Simulation summary

Si_{B} in CsBF4 (Pnma) was studied in HSE06 hybrid DFT, where its ε(0/+1) − Ev equals 6.97 eV, its Ec − ε(0/+1) equals 3.07 eV, its ε(−1/0) − Ev equals 7.59 eV and its Ec − ε(−1/0) equals 2.45 eV.
Within HSE06 hybrid DFT, Se vacancy in Ba2GeTe2Se2 (P21/m) (remark: further charges may be stable) is found to have an ε(0/+2) − Ev of 0.44 eV and an Ec − ε(0/+2) of 1.11 eV.
Se_{Zn} in ordered Cd0.25Zn0.75Se (P-4m2) (site 1d at 0 0 0.5) was studied in HSE06 hybrid DFT (remark: further charges may be stable), where its ε(+1/+2) − Ev equals 0.15 eV, its Ec − ε(+1/+2) equals 1.96 eV, its ε(0/+1) − Ev equals 0.58 eV, its Ec − ε(0/+1) equals 1.53 eV, its ε(−2/0) − Ev equals 1.82 eV and its Ec − ε(−2/0) equals 0.29 eV.
Within DD-RSH-CAM, Al_{Mg} in CaMg2Bi2 (P-3m1) (remark: further charges may be stable) is found to have an ε(−1/+1) − Ev of 0.93 eV and an Ec − ε(−1/+1) of 0.27 eV.
V_{Na} in CsNaTiO3 (Cmcm) was studied in r2SCAN with HSE06 band edges (remark: further charges may be stable), where its ε(−1/0) − Ev equals 1.15 eV and its Ec − ε(−1/0) equals 4.01 eV.
Within DD-RSH-CAM, V_{Te} in ordered CdTe0.25Se0.75 (P-43m) is found to have an ε(0/+2) − Ev of 1.17 eV and an Ec − ε(0/+2) of 0.68 eV.
A nearest-neighbor F_{i}–Zn_{In} pair in cubic In2O3 was studied in HSE06 hybrid DFT (remark: Zn_In–F_i(0) can rearrange into a lower defect; the host may rearrange around Zn_In–F_i(0); Zn_In–F_i can rearrange into a lower defect), where its ε(−1/0) − Ev equals 0.91 eV and its Ec − ε(−1/0) equals 1.69 eV.
Ge vacancy in Y4GeO8 (Pnma) was studied in r2SCAN with HSE06 band edges, where its ε(+1/+2) − Ev equals 0.54 eV, its Ec − ε(+1/+2) equals 4.46 eV, its ε(0/+1) − Ev equals 0.81 eV, its Ec − ε(0/+1) equals 4.20 eV, its ε(−2/0) − Ev equals 1.59 eV and its Ec − ε(−2/0) equals 3.41 eV.